DFT results

| Compound | Symmetry | System | Method | Remark | Highest zone-center phonon [cm-1] |
|---|---|---|---|---|---|
| KRb2Ag3BiSb | R3m, #160 | - | PET-OMat-S (machine-learned potential) | without LO-TO splitting | 176 |
| Ag2CdSnSe3Te | Cm, #8 | - | r2SCAN | without LO-TO splitting | 222 |
| Ag7Cu | I4/mmm | - | GFN1-xTB (tight binding) | without LO-TO splitting | 166 |
| WPt5 | Amm2, #38 | - | PET-OMat-S (machine-learned potential) | without LO-TO splitting | 173 |
| Fe2Ir5Si | Pbam, #55 | - | PBEsol | not the ground state; without LO-TO splitting | 399 |
| Co3Pt2PdNi6 | Pmm2, #25 | - | SevenNet-l3i5 (machine-learned potential) | without LO-TO splitting | 280 |
| C3H6NSb | C2/c | at 2 GPa | r2SCAN+D3(BJ) | without LO-TO splitting | 3202 |
| Ta2AuAg | Pmma | - | PET-OMAD-S (machine-learned potential) | without LO-TO splitting | 176 |
| W4Cr9 | R-3m, #166 | - | PBEsol | without LO-TO splitting | 428 |
| VSnO2 | R-3m, #166 | - | MACE-MPA-0 (machine-learned potential) | without LO-TO splitting | 421 |
| Cs6TaNbTe8 | P-43m, #215 | - | PBEsol | without LO-TO splitting | 258 |
| ZrTi2MoN4 | R3m, #160 | - | PET-MAD-S 1.6 (machine-learned potential) | without LO-TO splitting | 567 |